alpha-Al2O3, Ag interstitial defect, net spin moment: 1 μB for charge +2, 0 μB for charge +1 by r2SCAN (remark: the same atoms are lower as another defect; such energies were too low in their lab check) => vertical photoluminescence energy for electron capture at charge +2 4.60 eV, Franck-Condon photoionization energy for electron release from charge +1 6.96 eV, photon energy of vertical emission on hole capture at charge +1, if radiative 0.19 eV, vertical optical transition energy for hole ionization at q = +2 2.55 eV
monoclinic Ga2O3, Ga-site Bi, at the Ga site with 6 O neighbors (average distance 2.00 Å), spin moment 0 μB in the +2 charge state and 1 μB in the +1 charge state by r2SCAN (remark: such energies were too low in their lab check) => vertical photoluminescence energy for electron capture at charge +2 0.81 eV, Franck-Condon photoionization energy for electron release from charge +1 2.94 eV
3C-SiC (F-43m), W on Si's site, net spin 1 μB at charge +1 and 2 μB at charge 0 by DD-r2SCAN (remark: such values missed their lab check) => vertical photoluminescence energy for electron capture at charge +1 0.47 eV, Franck-Condon photoionization energy for electron release from charge 0 1.11 eV, photon energy of vertical emission on hole capture at charge 0, if radiative 1.49 eV, vertical optical transition energy for hole ionization at q = +1 2.14 eV
GaN, Ga-site Ca next to Ga-site Be, net spin moment: 1 μB for charge -1, 0 μB for charge -2 by HSE06 (remark: the pair isn't bound at some charges; such energies were too low in their lab check) => vertical photoluminescence energy for electron capture at charge -1 1.12 eV, Franck-Condon photoionization energy for electron release from charge -2 2.43 eV, photon energy of vertical emission on hole capture at charge -2, if radiative 0.78 eV, vertical optical transition energy for hole ionization at q = -1 2.09 eV
bixbyite Y2O3, Y-site Sc, at the Y site with 6 O neighbors (average distance 2.28 Å), spin moment 0 μB in the 0 charge state and 1 μB in the -1 charge state by DD-r2SCAN (remark: the host also self-traps holes; such values missed their lab check) => photon energy of vertical emission on hole capture at charge -1, if radiative 4.74 eV
baddeleyite-type HfO2, O-site N next to O-site N, O sites: CN = 4 to Hf, d_avg = 2.20 Å, and CN = 4 to Hf, d_avg = 2.20 Å, M = 1 μB (q = -1), 0 μB (q = -2), metastable at q = -2 by r2SCAN (remark: one charge is never the lowest (negative U); the pair isn't bound at some charges; the host also self-traps holes; such energies were too low in their lab check) => photon energy of vertical emission on hole capture at charge -2, if radiative 0.50 eV, vertical optical transition energy for hole ionization at q = -1 2.39 eV
HfZrO4 (Pc), O-site N, O site, 2 Hf + 2 Zr neighbours at a mean 2.19 Å, net moment 1 μB at charge 0 and 0 μB at charge -1, metastable form at charge 0 by HISS (remark: one charge is never the lowest (negative U); such values missed their lab check) => vertical photoluminescence energy for electron capture at charge 0 2.96 eV, Franck-Condon photoionization energy for electron release from charge -1 5.63 eV
MgO, Mg-site Tc, net spin moment: 2 μB for charge +1, 1 μB for charge 0 by HSE06 (remark: such energies were too low in their lab check) => vertical photoluminescence energy for electron capture at charge +1 1.23 eV, Franck-Condon photoionization energy for electron release from charge 0 3.63 eV, photon energy of vertical emission on hole capture at charge 0, if radiative 2.91 eV, vertical optical transition energy for hole ionization at q = +1 5.31 eV